Simulation summary

- WAl2 [Cmmm, no. 65]: DFT (r2SCAN) density 8.792 g/cm³, mean distance to the nearest neighbour 2.643 Å, lattice constant a 4.082 Å, lattice constant b 11.85 Å, lattice constant c 3.713 Å, mean distance from the W site to its 10 nearest neighbours 2.723 Å
- Cu2ScGaO4 [P-3m1, no. 164]: SevenNet-l3i5+D3(BJ) (machine-learned potential) bulk modulus 155 GPa
- WC-type ZrS [P-6m2, no. 187]: MACE-MPA-0 (machine-learned potential) (remark: without LO-TO splitting) top optical phonon 289 cm-1
- ZnSiN2 [Ima2]: PET-MAD-S 1.6 (machine-learned potential) energy of formation -0.58 eV/atom
- NbW2Mo3C6 [P3m1, no. 156], uniaxial strain ε = +4.5% along [11-20]: DFT (r2SCAN) lattice constant a 2.934 Å, lattice constant c 16.95 Å, density 10.48 g/cm³, mean distance to the nearest neighbour 2.185 Å, shortest distance from Mo to its first shell of neighbours 2.158 Å, longest distance from Mo to its first shell of neighbours 2.251 Å
- InBNSb [R3m, no. 160], uniaxial strain ε = -1.5% along [11-20]: PBE+D4 density of states within about 0.2 eV of the Fermi level 0.122 states/eV per atom
- Na2Te [P6_3/mmc, no. 194]: hybrid DFT (HSE06) calculated smallest direct gap 1.672 eV
- ZnSiAsSb [R3m, no. 160]: PBE+D3(BJ) density of states within about 0.2 eV of the Fermi level 0.332 states/eV per atom, mean Fermi velocity 4.371 10⁵ m/s
- bcc In: DFT-PBEsol density of states within about 0.2 eV of the Fermi level 0.454 states/eV per atom, mean Fermi velocity 15.36 10⁵ m/s, elastic constant C11 42.20 GPa, elastic constant C12 45.03 GPa, elastic constant C44 12.06 GPa
- Ba2ZrTiO6 [P4/mmm], +2% uniaxial strain along [001]: DFT (r2SCAN) (remark: doubtful) hole mass (harmonic mean over directions) 1.440 m_e
- GeSiO4 [C2], -1.5% uniaxial strain along [001], other dimensions held: DFT (LDA) mean electron mass 0.61 m_e
- SiSn [R-3m, no. 166]: DFT-PBE energy of formation 0.24 eV/atom